First-principles data

| Compound | Space group | Theory | Result |
|---|---|---|---|
| Ti₂CrGe₂ | P4/mbm | r²SCAN | permittivity at 633 nm (ε1) 11; permittivity at 633 nm (ε2) 24 |
| ZnVTeO₆ | C2/c | r²SCAN | mean Bader basin volume (Zn) 9.4 Å³; mean Bader basin volume (V) 6.8 Å³; mean Bader basin volume (Te) 8.5 Å³; mean Bader basin volume (O) 12.4 Å³ |
| CuMgPdF6 | P42nm | r²SCAN | density 4.74 g/cm³ |
| VPd6Cu5 | Cmmm | r²SCAN | plasma frequency 2.95 eV; rms Fermi velocity 3.08 ×10⁵ m/s; resistivity times mean free path 21.2 ×10⁻¹⁶ Ω m²; lowest plasma frequency 2.83 eV; highest plasma frequency 3.12 eV; resistivity times mean free path along best axis 20.3 ×10⁻¹⁶ Ω m² |